Computed values

| formula | symmetry | functional | total magnetic moment per atom [μ_B/atom] |
|---|---|---|---|
| rhombohedral calcium manganite | R-3, rhombohedral | r2SCAN+U | 0.0 |